DFT results

DFT (PBE) predicts that Ca2MgZn3O6 (R3, rhombohedral) (remark: doubtful) has a harmonic mean of the directional hole effective masses of 0.901 m₀.

PET-OMat-S (machine-learned potential) gives Sc2TiNbAg4 (Pmm2, orthorhombic) a ΔEf of 0.02 eV per atom.

DFT (PBEsol) predicts that a sheet of Al4TeSeS2 has a harmonic mean of the directional hole effective masses of 0.224 m₀.

SevenNet-l3i5 (machine-learned potential) predicts that WGeSi (Cm) (+2.4% uniaxial strain along [100]) has a strain energy Es of 5.951 meV/atom and a uniaxial stress σ (positive in tension) of 5.230 GPa.